DFT results

ωB97M-V//ωB97X-D3(BJ) run on gas-phase dissociative ionization e⁻ + Zn(SiMe3) → Zn + SiMe3⁺ + 2 e⁻ (remark: not checked against measurements) finished: thermochemical threshold energy at 0 K = 6.65 eV
rev-vdW-DF2 run on reaction Mo(N(CH3)2)3(NH2)* → Mo(N(CH3)2)3* + NH2* on Mo/N-terminated β-Mo2N(001) (remark: this method missed its lab check) finished: activation barrier from the adsorbed reactant = 0.55 eV
DD-r2SCAN run on carbon (C) (space group Fd-3m), divacancy (V2) (VC–VC), in its lowest form at each charge finished: lowest principal value of the elastic dipole (positive if it expands the crystal) (charge -2, Fermi level at the valence band top) = -2.4 eV, middle principal value of the elastic dipole (positive if it expands the crystal) (charge -2, Fermi level at the valence band top) = 0.9 eV, highest principal value of the elastic dipole (positive if it expands the crystal) (charge -2, Fermi level at the valence band top) = 0.9 eV
HSE06-D3(BJ)//r2SCAN+rVV10 run on Si(100)-(2×1), with one Cl on each dimer atom, etch step (*Ge)SiCl3 + Cl(g) → *Ge• + SiCl4(g) (Cl• breaking the last Si-Ge back bond, from the Si side; once the site has reacted with 2 Cl2; Ge in place of two of the site's Si neighbours), 1.18 nm² cell (remark: not checked against measurements; includes the strain of a crowded layer; without the halogen atom's spin-orbit coupling) finished: adsorption energy before reaction (negative if bound) = -0.29 eV, reaction energy (from the separated reactants to the separated products) = -4.19 eV, reaction energy (from the separated reactants to the adsorbed products, before desorption) = -4.61 eV
ωB97M-V//ωB97X-D3(BJ) run on loss of Br⁻ from SO2Br on gas-phase electron attachment to leave neutral SO2 (remark: not checked against measurements) finished: thermochemical threshold energy at 0 K = -3.33 eV
harmonic transition-state theory on optB88-vdW//rev-vdW-DF2 run on cleavage of bromine from surface-bound AlBr2I, with AlBrI and Br both staying adsorbed, on Al3Ti(110) terminated by aluminum (remark: the same calculation in rev-vdW-DF2 missed its lab check on barriers) finished: log10 of the forward rate constant in s⁻¹ (200 °C) = 11.5, log10 of the forward rate constant in s⁻¹ (300 °C) = 11.7, log10 of the forward rate constant in s⁻¹ (400 °C) = 11.8, log10 of the backward rate constant in s⁻¹ (300 °C, per site at unit coverages) = 11.9, log10 of the reaction probability per collision from the gas (300 °C) = 0.0
detailed balance with unit sticking on rev-vdW-DF2 run on CH3 adsorbed on Al-terminated RuAl(100) (remark: this method missed its lab check on binding energies) finished: log10 of the desorption rate constant in s⁻¹ (200 °C) = -8.4, log10 of the desorption rate constant in s⁻¹ (300 °C) = -4.3, log10 of the desorption rate constant in s⁻¹ (400 °C) = -1.4
scalar-relativistic CCSD(T) run on isolated neutral Mn–Bi diatomic system, lowest electronic state found, head-on collision, by centre-of-mass energy (remark: not checked against measurements) finished: distance of closest approach (at 1000 eV) = 0.663 Å, distance of closest approach (at 3000 eV) = 0.4803 Å
DFT-LDA run on Gd-substituted wurtzite AlN (16.7% cation-site substitution), (0001) film at -3% biaxial strain, one quasi-random Al40Gd8N48 cell, single domain (remark: not checked against measurements) finished: piezoelectric constant e33 = 1.11 C/m², piezoelectric constant e31 = -0.80 C/m², piezoelectric constant e15 = -0.70 C/m², piezoelectric constant e31,f of a clamped film = -1.21 C/m²
PBE0-D3(BJ)/SMD//B3LYP-D4 run on H3PO4-assisted hydrolysis of the Si–O bond in Si(OH)3-OSn(OH)3 (tin silicate cluster model) in aqueous solution, 3 further explicit waters, etchant at 1 mol/L, associative path (remark: this method missed its lab check; in ωB97M-V/SMD it lies below a neighboring minimum, so is no barrier from that side; includes the metal's uptake of water; the metal may hold too few waters; forms with a further bridge, which can be much lower, were left out) finished: Gibbs energy of the third transition state relative to the separated reactants (H transfer, 25 °C) = 13.1 kJ/mol
r²SCAN run on Al impurity at the Σ5 (310)[001] symmetric tilt grain boundary in face-centered cubic Ir, substituting on the most compressed Ir site, one solute atom per 0.94 nm² (remark: this method missed its lab check) finished: segregation energy from a substitutional site in bulk Ir (negative if bound) = -0.08 eV
DFT-LDA run on polar orthorhombic (Pca21) HfO2 with Mg on 3.12% of the cation sites and compensating vacancies on 1.56% of the O sites, (111) film at -3% biaxial strain, one quasi-random Hf31MgO63 cell, uniform polarization reversal with oxygen crossing the cation planes, through Pbcm (remark: not checked against measurements) finished: switching barrier = 134.6 meV per formula unit, energy of the reversed state relative to the start, with the dopants left in place = 0.6 meV per formula unit, spontaneous polarization (half the charge switched along c) = 65.7 μC/cm²
rev-vdW-DF2 run on Al(N(CH3)2)(CH3)2 adsorbed on Mo(321) (remark: this method missed its lab check; some starts fell apart, so it may be short-lived) finished: adsorption energy (negative if bound) = -3.02 eV, formation energy (against Al(s), CH4(g), NH3(g) and H2(g)) = -0.18 eV
transition-state theory on RPBE//r2SCAN+rVV10 run on Ag(111) with a terrace Br coverage of 0.9 nm⁻², etch step *AgBr + *Br → AgBr2(g) (the Ag is an adatom, and takes Br from the terrace), 1.15 nm² cell (remark: not checked against measurements; the products lie above the transition state) finished: log10 of the rate constant of crossing the barrier in s⁻¹ (25 °C) = 11.2, log10 of the rate constant of crossing the barrier in s⁻¹ (250 °C) = 11.7, log10 of the rate constant of crossing the barrier in s⁻¹ (600 °C) = 12.0
r2SCAN-D4/SMD//B3LYP-D4 with 12 explicit outer waters run on anation of [Y(H2O)8]³⁺ by NO3⁻ in aqueous medium to yield [Y(NO3)(H2O)7]²⁺ and H2O, ligand, in any protonation state: nitrate (remark: the same calculation in ωB97M-V/SMD missed its lab check; the method's mean absolute error on like measurements is 1.9 log units) finished: log10 of the binding constant at 25 °C = 3.6
PBE0-D3(BJ) run on gas-phase reaction WCl(OH)5 → WCl(OH)4 + OH (remark: not checked against measurements) finished: bond dissociation enthalpy at 298 K = 302.4 kJ/mol, reaction entropy at 298 K and 1 bar = 159 J/(mol K)